Computed values

r2SCAN ΔSCF on r2SCAN+rVV10 geometries gives an O atom (bonded to C, and to Ti of the surface; accepting an H bond from O) of intact adsorbed acetylacetone (enol) on OH-terminated anatase TiO2(001) (4.7 terminal OH nm⁻²) (adsorbed at an areal density of 0.78/nm²) (remark: the real surface's full reconstruction is left out) an EB(O 1s) (adsorbate-free surface E_vac = 0, calibrated to one experimental line) of 537.58 eV, an O 1s CLS relative to the substrate component of 1.93 eV, an O 1s initial-state shift vs. the substrate line of 0.66 eV and an O 1s final-state shift vs. the substrate line of 1.27 eV.
PBEsol ΔSCF on r2SCAN+rVV10 geometries predicts that a surface O atom (bonded to 3 Al; accepting an H bond from N; 2.5 Å below the adsorbate-free surface's top heavy atom) beside reacted ZrCp(NMe2)3 (turned into C11H24N3Zr (with H from the slab, on O)) on amorphous Al2O3 surface with OH at an areal density of 7.2 nm⁻² (adsorbed at an areal density of 0.45/nm²) (remark: its lab check passed, but had no case like this; one small patch, and a learned potential made the glass; the surface is metastable, as it has a lower form; other products may be lower) has an EB(O 1s) (adsorbate-free surface E_vac = 0, calibrated to one experimental line) of 535.51 eV and an O 1s CLS relative to the substrate component of -0.53 eV.
HSE06 ΔSCF on r2SCAN+rVV10 geometries predicts that a surface O atom (bonded to 2 Hf, and to Ti of the adsorbate; 0.1 Å above the adsorbate-free surface's top heavy atom) beside the adsorbed product of the step Ti(OiPr)4 → Ti(OiPr)3* + OiPr* on bare (-111) surface of monoclinic HfO2 (adsorbed at an areal density of 0.76/nm²) (remark: its lab check passed, but had no case like this; the product may have lower forms) has an EB(O 1s) (adsorbate-free surface E_vac = 0, calibrated to one experimental line) of 535.27 eV and an O 1s CLS relative to the substrate component of -0.22 eV.
LAK ΔSCF on r2SCAN geometries predicts that an O atom (bonded to 1 Si at 1.60 Å and 1 Ti at 1.82 Å with an angle of 155°; bonded to the added Ti; 3.8 Å into the amorphous SiO2 from the electrode's outer plane) at Ti on Si's site (2.6 Å into the amorphous SiO2 from the electrode's outer plane) in a stack of Ru(0001)/amorphous SiO2/Ru(0001) with an excess of 1.1 O atoms nm⁻² (remark: atoms' shifts narrowly missed their lab check; one small model of the interface; the oxide's binding energies are probably too high) has a Fermi-level-referenced O 1s binding energy (calibrated with one measured line) of 530.87 eV.
PBEsol ΔSCF on r2SCAN+rVV10 geometries gives a surface O atom (bonded to Si; accepting 3 H bonds from N; level with the adsorbate-free surface's top heavy atom) beside reacted Ta(NtBu)(NEt2)3 (turned into C16H40N4Ta (with H from the slab, with no bond to the surface)) on β-Si3N4(0001) surface with 6.0 OH and 6.0 NH groups per nm² (adsorbed at an areal density of 0.67/nm²) (remark: its lab check passed, but had no case like this; the surface is metastable, as it has a lower form; other products may be lower) an EB(O 1s) (adsorbate-free surface E_vac = 0, calibrated to one experimental line) of 535.21 eV.
LAK ΔSCF on r2SCAN geometries predicts that an O atom (bonded to 2 Hf at 2.03 to 2.17 Å and 1 Ti at 2.15 Å; bonded to the added Ti; 4.3 Å into the amorphous HfO2 from the electrode's outer plane) at Ti on Hf's site (2.1 Å into the amorphous HfO2 from the electrode's outer plane) in a stack of amorphous HfO2 between TiN(001) electrodes (remark: atoms' shifts narrowly missed their lab check; one small model of the interface; the stack has a lower, rebuilt form; the oxide's binding energies are probably too high) has a Fermi-level-referenced O 1s binding energy (calibrated with one measured line) of 531.12 eV.
PBEsol ΔSCF on r2SCAN+rVV10 geometries gives an O atom (bonded to C and Si, and to Ru of the surface; one of 2 alike) of intact adsorbed (3-aminopropyl)triethoxysilane on O-precovered Ru(0001) (0.25 ML, hcp sites, 2×2) (adsorbed at an areal density of 0.57/nm²) (remark: its lab check passed, but had no case like this) an O 1s core-level binding energy relative to EF (calibrated against one experimental peak) of 532.35 eV.
r2SCAN ΔSCF on r2SCAN+rVV10 geometries predicts that an O atom (in C12H10Co2O6; bonded to C, and to 2 Al of the surface; one of 2 alike) of reacted dicobalt hexacarbonyl tert-butylacetylene (rearranged) on clean (111) surface of aluminum (adsorbed at an areal density of 0.91/nm²) (remark: its lab check passed, but had no case like this; other products may be lower) has an O 1s core-level binding energy relative to EF (calibrated against one experimental peak) of 532.26 eV.